[r²SCAN+rVV10] NbVN (space group P31m): mean atomic volume = 12 Å3/atom